Crystal, Space group, Case, Functional, E_vac − E_CBM [eV]
orthorhombic Cd2ZnS2Te, #44, "(010)-oriented surface, thickness t = 6.3 Å", HSE12+SOC, 3.61
In2Ga4As3Sb3, P31m, "(10-10) surface, 12.7 Å film", PBEsol, 4.05
RbNaCdO2, -, "(001)-oriented film, slab thickness of about 7 Å, indexed in the ordered cell, Rb atoms nearest the surface replaced with Cs", PBEsol, 2.09
hexagonal LiCaSn, #187, "(11-20)-oriented surface, thickness t = 9.7 Å", mBEEF, 3.50
monoclinic LiMgCl2Br, #11, "(010)-oriented surface, thickness t = 5.6 Å", HSE06, 2.17
pyrite-type SiN2, -, "(110)-oriented surface, thickness t = 4.7 Å", BEEF-vdW, 5.28
TiSn4S5Se5, -, 2D sheet, HSE06, 5.45
orthorhombic GaAlAsSb, #26, "(010)-oriented surface, thickness t = 7.2 Å", TASK, 3.66